* Sc2Ga2Al3N7 [Cm]: GGA-PBEsol (remark: doubtful) average electron effective mass 0.55 m0
* trigonal TiReSe3Te [No. 156], at 6 GPa: rev-vdW-DF2 volume 20.2 Å^3/atom
* Sc2InAlN4 [P2/m], -0.5% biaxial strain in the (001) plane: DFT-LDA frequency of the lowest Γ-point optical mode (negative values denote imaginary frequencies) 154.2 cm-1, mean electronic dielectric constant ε_∞ 8.418, long-wavelength refractive index n_∞ averaged over polarisation directions 2.901
* monoclinic Sn2GeSiO8 [No. 12]: r²SCAN heat of formation -2.02 eV per atom
* violarite (FeNi2S4) [Fd-3m], -0.5% biaxial strain in the (110) plane: GGA-PBE N(E) within ~0.4 eV of E_F 0.541 states/eV per atom
* rhombohedral B6Sb [No. 166]: PET-MAD-S 1.6+D3(BJ) (machine-learned potential) (remark: without LO-TO splitting) maximum zone-center phonon frequency (no LO-TO splitting) 1008 cm-1
* trigonal cadmium mercury zinc sulfide CdHgZn2S4 [No. 156], at 6 GPa: GGA-PBE average electron effective mass 0.12 m0
* rhombohedral yttrium aluminum oxide YAlO3 [No. 167], +1% biaxial strain in the (0001) plane: GW (G₀W₀@PBEsol) calculated direct gap E_g,dir 7.122 eV
* molybdenum oxide MoO2, freestanding sheet: GGA-PBEsol conduction band minimum below the vacuum level 5.64 eV
* hexagonal Na3P [P63/mmc]: PET-OMat-S (machine-learned potential) heat of formation -0.35 eV per atom [experiment: formation enthalpy = -32 kcal/mol (Na3As type)]
* rhombohedral hafnium niobium selenide HfNbSe4 [No. 166], at 6 GPa: r²SCAN a-axis length 4.843 Å, unit-cell edge length c 17.26 Å, theoretical density 8.346 g cm⁻³, nearest-neighbor distance averaged over all atoms 2.608 Å, mean bond length between the Nb site and its 8 nearest neighbours 2.744 Å
* monoclinic Zn2As2O7 [No. 12], on the lattice of Zn2V2O7: DFT-LDA calculated direct gap E_g,dir 1.798 eV
* tetragonal Ni-Co-Pt-Al compound NiCoPtAl3 [No. 99]: r²SCAN (remark: doubtful: it includes the strain energy of another functional's geometry) heat of formation -0.73 eV per atom
* trigonal TaMoS2Te2 [No. 156], +2.4% biaxial strain in the (0001) plane, other dimensions held: optB86b-vdW N(E) within ~0.2 eV of E_F 0.553 states/eV per atom
* calcium chloride CaCl2, freestanding sheet, +2.4% biaxial strain in its plane: r²SCAN nearest-neighbor distance averaged over all atoms 2.777 Å, separation of the outermost nuclei along the surface normal 2.715 Å, shortest Ca nearest-neighbour distance 2.777 Å, longest Ca–X distance (X = first-shell neighbor) 2.777 Å
* monoclinic WMo3S6Se2 [No. 6], +0.5% uniaxial strain along [010]: GW (G₀W₀@PBE) calculated band gap 1.25 eV